Computed values

Formula; Space group; Case; Theory; Remark; Result; expt.
rhombohedral CrMgN2; R-3m, #166; -; GGA-PBEsol; -; "volumetric mass density 4.90 g/cc; decomposition energy ΔEd (compound minus competing phases) 120 meV per atom; electronic DOS g(EF) 0.44 per eV per atom"; -
rhombohedral AlGdO3; R-3c, #167; -; r²SCAN; -; formation energy per atom -3.57 eV per atom; AlGdO3 (perovskite, Pnma): formation enthalpy -1785 kJ/mol (298 K)
SiO; R-3; -; r²SCAN; -; "volumetric mass density 2.46 g/cc; decomposition energy ΔEd (compound minus competing phases) 177 meV per atom; cohesion energy 5.84 eV per atom"; SiO (phase not stated): density 2.18 g/cm³ (300 K)
Ca7B2; Fmm2; -; r²SCAN; -; formation energy per atom -0.10 eV per atom; -
Nb3Mo2C; P4/nmm; -; r²SCAN; -; "volumetric mass density 8.86 g/cc; decomposition energy ΔEd (compound minus competing phases) 124 meV per atom; cohesion energy 6.59 eV per atom; electronic DOS g(EF) 0.79 per eV per atom"; -
monoclinic FeLa2S4; P21/m, #11; -; HSE06+D3; -; net magnetization 0.00 μB/atom; -
rhombohedral TiCr2AlN4; R-3m, #166; -; r²SCAN; -; mean atomic volume 8.9 A^3/atom; -
monoclinic Nb2TaTe5; C2/m, #12; -; rev-vdW-DF2; -; "volumetric mass density 8.17 g/cc; electronic DOS g(EF) 0.49 per eV per atom"; -
rhombohedral VSiSe3; R-3, #148; double counting: following, bands: r2scan, kelvin: 600; r2SCAN+DMFT at 600 K, paramagnetic; -; "maximum single-axis long-lived local moment of the paramagnetic phase from DMFT 2.09 μB; largest DMFT instantaneous local moment m_inst along the spin quantisation axis 2.40 μB"; -
tetragonal ZnCr3N; P-4m2, #115; (001) surface plane; r²SCAN; -; surface energy 1.70 J/m^2; -
triclinic MgFe2C4O12; P-1, #2; -; r2SCAN+U; -; formation energy per atom -1.73 eV per atom; -
rhombohedral AlVB2O6; R-3, #148; double counting: following, bands: r2scan, kelvin: 600; r2SCAN+DMFT at 600 K, paramagnetic; -; "DMFT band gap in the paramagnetic phase 1.7 eV; maximum single-axis long-lived local moment of the paramagnetic phase from DMFT 1.99 μB; largest DMFT instantaneous local moment m_inst along the spin quantisation axis 2.15 μB"; -
trigonal AlFe2Sb; P-3m1, #164; -; r2SCAN+rVV10; the magnetic order is undecided; net magnetization 1.20 μB/atom; -
triclinic BiYSr2Se5; P-1, #2; -; r²SCAN; -; mean atomic volume 31.4 A^3/atom; -
hexagonal Ta4TiSe5S3; P63mc, #186; -; r2SCAN+rVV10; the magnetic order is undecided; "maximum local magnetic moment 0.65 μB; magnetization 0.00 T; modulus of the electron spin polarization P(EF) 0.00 %"; -
TiAg5Hg; P2/m; -; r²SCAN; -; calculated Eg 0.00 eV; -